DFT results

β-Si3N4(0001) with 6.0 NH2/nm² and 6.0 NH/nm², band of the bend of NH bonded to two Si (the lower in wavenumber of 2 such; one mode per cell) at the reacting site after the step N-H* + MoF6 → N-MoF5* + HF, computational cell 1.5 nm² in area by PBEsol (remark: such values missed their lab check in r2SCAN+rVV10; the product may have lower forms) → harm. freq. 725 cm^-1
amorphous gallium zinc oxide with an atomic Ga:Zn ratio of 2:1, O atom (bonded to 3 Ga and 1 Zn; 2.94 Å from the defect) at an O vacancy holding one H (charge +1; as H on metal; the missing O was bonded to 2 Ga and 2 Zn; nearest metals Ga at 1.8 Å, Zn at 2.1 Å, Ga at 2.4 Å, Zn at 2.6 Å and Ga at 3.4 Å) by LAK on r2SCAN geometries (remark: such values missed their lab check; a learned potential made the glass) → ¹⁷O quadrupolar coupling constant C_Q -2.86 MHz